{"compound": "P atom adsorbed on the Mo(321) surface", "method": "rev-vdW-DF2", "net atoms-in-molecules (AIM) charge of the adsorbate [e]": -0.80, "adsorption-induced work function change at a coverage of one adsorbate per 1.11 nm² [eV]": 0.09, "ω_max of the adsorbate (harmonic) [cm^-1]": 292}
{"compound": "cyclo-[C(C(CH3)2)CHCHC(CH3)(O)CHCH] on Ru(10-11)", "method": "rev-vdW-DF2", "net atoms-in-molecules (AIM) charge of the adsorbate [e]": -0.97, "adsorption-induced work function change at a coverage of one adsorbate per 1.59 nm² [eV]": -0.87, "ω_max of the adsorbate (harmonic) [cm^-1]": 3086}
{"compound": "AuMe3(PMe3) adsorbed on α-cristobalite SiO2(101) with 4.9 single silanols per nm²", "system": "intact molecule, surface coverage 0.61 nm^-2", "method": "r²SCAN+rVV10", "net QTAIM charge of the adsorbate [e]": 0.05, "adsorption-induced vacuum level shift [eV]": -0.59}
{"compound": "CH3 on an otherwise clean Rh(111) surface", "system": "intact molecule, surface coverage 1.01 nm^-2", "method": "r²SCAN+rVV10", "net QTAIM charge of the adsorbate [e]": -0.22, "change in surface work function due to the adsorbate [eV]": -0.38, "absolute net spin population of the adsorbate from Hirshfeld analysis [μB]": 0.00}
{"compound": "Ti(OMe)4 adsorbed on Ir(111), with a quarter layer of O in fcc hollows (2×2)", "system": "coverage 0.98 per nm², intact", "method": "r²SCAN+rVV10", "remark": "a bond of the surface opens", "net QTAIM charge of the adsorbate [e]": 0.13, "change in surface work function due to the adsorbate [eV]": -1.46}